cubic Ba₂TiRuO₆ (space group Fm3̄m, No. 225), started as I4/m | SevenNet-l3i5 (machine-learned potential) | energy of formation: -2.42 eV per atom